bilayer of GaSe-type In2SeTe (Se-In-In-Te from the bottom) midway between AbbA BccB and AbbA CaaC stacking, registry given bottom first, anions in caps by optB86b-vdW (remark: not checked against measurements) => electrostatic potential step (vacuum above minus below) 521.5 mV